Task: estimate the DFT (r2SCAN) result for ordered In1.5Ga0.5O3 in #36.
Answer: average volume of indium atoms by Bader partitioning 11.8 Å3, average volume of gallium atoms by Bader partitioning 9.1 Å3 and average volume of oxygen atoms by Bader partitioning 12.8 Å3

Task: estimate the DFT (r2SCAN) result for Ga2 Rh3 Ti1 in #65.
Answer: average volume of titanium atoms by Bader partitioning 9.0 Å3, average volume of rhodium atoms by Bader partitioning 17.2 Å3 and average volume of gallium atoms by Bader partitioning 11.5 Å3

Task: estimate the DFT (r2SCAN) result for As2 O8 Rb3 Y1 in #164.
Answer: average volume of rubidium atoms by Bader partitioning 25.3 Å3, average volume of yttrium atoms by Bader partitioning 12.4 Å3, average volume of arsenic atoms by Bader partitioning 7.7 Å3 and average volume of oxygen atoms by Bader partitioning 17.3 Å3

Task: estimate the r2SCAN+rVV10 result for C12H6N2O4Pb in #31.
Answer: average volume of lead atoms by Bader partitioning 22.8 Å3, average volume of carbon atoms by Bader partitioning 8.8 Å3, average volume of oxygen atoms by Bader partitioning 16.6 Å3, average volume of nitrogen atoms by Bader partitioning 13.9 Å3 and average volume of hydrogen atoms by Bader partitioning 5.4 Å3

Q: What does DFT (r2SCAN) give for As2 La1 Pd2 in #129?
A: The average volume of lanthanum atoms by Bader partitioning is 21.7 Å3, the average volume of palladium atoms by Bader partitioning is 18.8 Å3 and the average volume of arsenic atoms by Bader partitioning is 19.6 Å3.

Q: What does r2SCAN+rVV10 give for Br1 Cl3 Cu1 Fr2 in #107?
A: The average volume of francium atoms by Bader partitioning is 41.1 Å3, the average volume of copper atoms by Bader partitioning is 11.2 Å3, the average volume of bromine atoms by Bader partitioning is 37.2 Å3 and the average volume of chlorine atoms by Bader partitioning is 28.7 Å3.

Task: estimate the DFT (r2SCAN) result for Fe3 O3 S2 Sr2 in #55.
Answer: average volume of strontium atoms by Bader partitioning 16.1 Å3, average volume of iron atoms by Bader partitioning 10.3 Å3, average volume of oxygen atoms by Bader partitioning 12.6 Å3 and average volume of sulfur atoms by Bader partitioning 23.9 Å3

Task: estimate the DFT (r2SCAN) result for Au8 Ca3 Sn3 in #12.
Answer: average volume of calcium atoms by Bader partitioning 14.3 Å3, average volume of gold atoms by Bader partitioning 25.1 Å3 and average volume of tin atoms by Bader partitioning 21.8 Å3

Q: What does r2SCAN+U give for Bi1 Cr2 O8 Y1 in #22?
A: The average volume of yttrium atoms by Bader partitioning is 12.2 Å3, the average volume of bismuth atoms by Bader partitioning is 15.8 Å3, the average volume of chromium atoms by Bader partitioning is 7.7 Å3 and the average volume of oxygen atoms by Bader partitioning is 15.1 Å3.

Task: estimate the DFT (r2SCAN) result for Ge3 Nb1 Pt4 Y2 in #115.
Answer: average volume of yttrium atoms by Bader partitioning 15.4 Å3, average volume of niobium atoms by Bader partitioning 14.6 Å3, average volume of platinum atoms by Bader partitioning 23.5 Å3 and average volume of germanium atoms by Bader partitioning 16.0 Å3

Q: What does DFT (r2SCAN) give for silver hexafluoroaluminate in #14?
A: The average volume of silver atoms by Bader partitioning is 18.1 Å3, the average volume of aluminum atoms by Bader partitioning is 3.0 Å3 and the average volume of fluorine atoms by Bader partitioning is 12.5 Å3.

Task: estimate the DFT (r2SCAN) result for Mg1 Rh1 Zr1 in #62.
Answer: average volume of magnesium atoms by Bader partitioning 6.3 Å3, average volume of zirconium atoms by Bader partitioning 15.9 Å3 and average volume of rhodium atoms by Bader partitioning 32.3 Å3

Task: estimate the r2SCAN+rVV10 result for Cl2 O1 Y2 in #12.
Answer: average volume of yttrium atoms by Bader partitioning 20.1 Å3, average volume of oxygen atoms by Bader partitioning 13.8 Å3 and average volume of chlorine atoms by Bader partitioning 30.9 Å3

Q: What does DFT (r2SCAN) give for Ge2 Ir1 La5 in #55?
A: The average volume of lanthanum atoms by Bader partitioning is 25.5 Å3, the average volume of iridium atoms by Bader partitioning is 35.4 Å3 and the average volume of germanium atoms by Bader partitioning is 35.9 Å3.

Q: What does r2SCAN+rVV10 give for K2 S1 Se2 in #36?
A: The average volume of potassium atoms by Bader partitioning is 21.7 Å3, the average volume of selenium atoms by Bader partitioning is 37.6 Å3 and the average volume of sulfur atoms by Bader partitioning is 27.4 Å3.

Task: estimate the DFT (r2SCAN) result for Mn1 Mo4 Ta5 in #123.
Answer: average volume of tantalum atoms by Bader partitioning 15.4 Å3, average volume of molybdenum atoms by Bader partitioning 17.6 Å3 and average volume of manganese atoms by Bader partitioning 14.6 Å3